{"compound": "monoclinic ZrO₂", "space_group": "P2₁/c", "system": "Zr-site Ru, charge 0, spin 1, about C1 symmetry, nucleus: Zr with 7 O at 2.06 to 2.30 Å, 3.34 Å from the atom with the most spin", "method": "PBEsol on HSE06 geometries", "remark": "hardly checked against measurements for such a metal; the isotropic part lacks core polarization", "⁹¹Zr anisotropic hyperfine coupling constant b (A∥ = a + 2b) [MHz]": -0.85}
{"compound": "HfZrO4", "space_group": "Pc", "system": "Al on Hf's site next to W on Hf's site, polar orthorhombic phase, Hf and Zr in alternate (001) planes, charge 0, spin 1/2, about C1 symmetry, nucleus: Zr with 7 O at 2.06 to 2.27 Å, 3.39 Å from the atom with the most spin", "method": "PBEsol on HSE06 geometries", "remark": "hardly checked against measurements for such a metal; the isotropic part lacks core polarization", "⁹¹Zr anisotropic hyperfine coupling constant b (A∥ = a + 2b) [MHz]": -0.82}
{"compound": "zircon (ZrSiO₄)", "system": "O-site F paired with a vacancy on the Zr sublattice, charge 0, spin 1/2, about C1 symmetry, nucleus: Zr with 8 O at 2.13 to 2.28 Å, 4.16 Å from the atom with the most spin", "method": "DD-PBE0 on HSE06 geometries", "remark": "this charge is never the stable one; the isotropic part lacks core polarization", "⁹¹Zr anisotropic hyperfine coupling constant b (A∥ = a + 2b) [MHz]": -0.14}
{"compound": "polar orthorhombic HfO₂", "space_group": "Pca2₁", "system": "Hf-site Ti paired with Hf-site Zr, charge -1, spin 1/2, about C1 symmetry, nucleus: Zr with 7 O at 2.04 to 2.30 Å, part of the defect, 3.73 Å from the atom with the most spin", "method": "DD-PBE0 on HSE06 geometries", "remark": "hardly checked against measurements for such a metal; the electron may be partly the host's own; the isotropic part lacks core polarization", "⁹¹Zr anisotropic hyperfine coupling constant b (A∥ = a + 2b) [MHz]": -0.20}